Simulation summary

crystal & case & method & remark & dissociation energy at 0 K [eV] \\
\hline
gas-phase dissociation SiEtCl2⁺ → SiCl2⁺ + C2H5 & - & ωB97M-V//ωB97X-D3(BJ) & not checked against measurements & 4.35 \\
gas-phase dissociation ZrCl2(OMe)⁺ → ZrCl(OMe) + Cl⁺ & - & ωB97M-V//ωB97X-D3(BJ) & not checked against measurements; a ground state's spin is unsure & 11.24 \\
gas-phase dissociation [(LiBr)2]⁺ → LiBr⁺ + LiBr & - & ωB97M-V//ωB97X-D3(BJ) & not checked against measurements & 2.07 \\
bond cleavage in isolated Ru(CO)(PH3)⁻ giving Ru(PH3)⁻ + CO & - & ωB97M-V//ωB97X-D3(BJ) & not checked against measurements; unsure, as CCSD(T) disagrees; a ground state's spin is unsure; spin-contaminated & 2.28 \\
the gas-phase dissociation SiFBr3⁺ → SiBr3 + F⁺ & - & ωB97M-V//ωB97X-D3(BJ) & not checked against measurements & 13.28 \\
gas-phase dissociation Mo(NtBu)2Me2⁻ → Mo(NtBu)Me2 + NtBu⁻ & - & ωB97M-V//ωB97X-D3(BJ) & not checked against measurements; the double hybrid and the other functionals disagree & 5.61 \\
gas-phase dissociation ZnCl(OEt)⁺ → ZnCl + OEt⁺ (rearranged) & - & ωB97M-V//ωB97X-D3(BJ) & not checked against measurements & 0.25 \\
gas-phase dissociation BCl3(thf)⁻ (rearranged) → BCl3⁻ + THF & thf: tetrahydrofuran & ωB97M-V//ωB97X-D3(BJ) & not checked against measurements & 1.91 \\
gas-phase dissociation GaMe(OEt)⁺ → GaMe⁺ + OEt & - & ωB97M-V//ωB97X-D3(BJ) & not checked against measurements; a structure keeps a stray imaginary mode & 3.58 \\
neutral loss of I from rearranged gaseous FeI2(CO)4⁺ yielding the fragment ion FeI(CO)4⁺ & - & ωB97M-V//ωB97X-D3(BJ) & not checked against measurements; includes a large, rough spin-orbit shift & 1.42 \\
reaction NbFCl3⁺(g) → NbFCl2⁺(g) + Cl(g) & - & ωB97M-V//ωB97X-D3(BJ) & not checked against measurements & 4.25 \\
loss of Cl⁺ from gas-phase FeCl2(CO)3⁺ leaving neutral FeCl(CO)3 & - & ωB97M-V//ωB97X-D3(BJ) & not checked against measurements; far from the other functionals; a ground state's spin is unsure & 7.26 \\